r2SCANh run on Sn3CdGeTe2Se3 in P3m1 finished: high-frequency dielectric constant ε∞ = 16.65, wavenumber of the lowest optical phonon at the Γ point = 23 cm-1, maximum zone-center phonon frequency with LO-TO splitting = 206 cm-1
r2SCANh run on Hf3CN2F10 in C2/m finished: high-frequency dielectric constant ε∞ = 2.30, wavenumber of the lowest optical phonon at the Γ point = 27 cm-1, maximum zone-center phonon frequency with LO-TO splitting = 2326 cm-1
HSE06, on the structure from r2SCAN+U run on copper niobate in P21/c finished: high-frequency dielectric constant ε∞ = 5.12
r2SCAN run on Ti3Al2Si2O13 in P312 finished: high-frequency dielectric constant ε∞ = 4.02, wavenumber of the lowest optical phonon at the Γ point = 120 cm-1, maximum zone-center phonon frequency with LO-TO splitting = 1290 cm-1
PBE0 run on Ti3Mg2O8 in P-1 finished: high-frequency dielectric constant ε∞ = 4.19, wavenumber of the lowest optical phonon at the Γ point = 122 cm-1, maximum zone-center phonon frequency with LO-TO splitting = 869 cm-1
r2SCAN run on BiNa2SbSe4 in Cm finished: high-frequency dielectric constant ε∞ = 9.32, wavenumber of the lowest optical phonon at the Γ point = -15 cm-1, maximum zone-center phonon frequency with LO-TO splitting = 212 cm-1
r2SCAN run on NbTi2Al2LiO10 in Amm2 finished: high-frequency dielectric constant ε∞ = 4.17, wavenumber of the lowest optical phonon at the Γ point = 109 cm-1, maximum zone-center phonon frequency with LO-TO splitting = 957 cm-1, lowest polar transverse optical phonon frequency ωTO = 109 cm-1, static birefringence = 2.08
r2SCAN run on AlSc3La4O12 in P21/c finished: high-frequency dielectric constant ε∞ = 4.58, wavenumber of the lowest optical phonon at the Γ point = 65 cm-1, maximum zone-center phonon frequency with LO-TO splitting = 713 cm-1, average frequency ω_avg of the polar lattice vibrations = 184 cm-1
r2SCAN0 run on ReRb3O5 in P-1 finished: high-frequency dielectric constant ε∞ = 2.48, wavenumber of the lowest optical phonon at the Γ point = 31 cm-1, maximum zone-center phonon frequency with LO-TO splitting = 929 cm-1
r2SCAN+U run on MgWO4 in P-1 finished: high-frequency dielectric constant ε∞ = 3.71, wavenumber of the lowest optical phonon at the Γ point = 72 cm-1, maximum zone-center phonon frequency with LO-TO splitting = 1038 cm-1, lowest polar transverse optical phonon frequency ωTO = 168 cm-1, static birefringence = 2.20
B3LYP run on Li2AlBTe4 in Pc finished: high-frequency dielectric constant ε∞ = 5.93, wavenumber of the lowest optical phonon at the Γ point = 49 cm-1, maximum zone-center phonon frequency with LO-TO splitting = 511 cm-1
r2SCANh run on TiBaOF4 in C2 finished: high-frequency dielectric constant ε∞ = 2.72, wavenumber of the lowest optical phonon at the Γ point = 90 cm-1, maximum zone-center phonon frequency with LO-TO splitting = 901 cm-1